Simulation summary

- Y6Co2Pt (Immm): DFT (r2SCAN) Drude plasma energy ħΩ_p 1.55 eV, v$_F$,rms 1.69 ×10⁵ m/s, interconnect figure of merit ρλ 38.0 ×10⁻¹⁶ Ω m², ω$_p$,min 1.18 eV, maximum Drude plasma frequency 1.79 eV, ρλ product along the best axis 29.0 ×10⁻¹⁶ Ω m²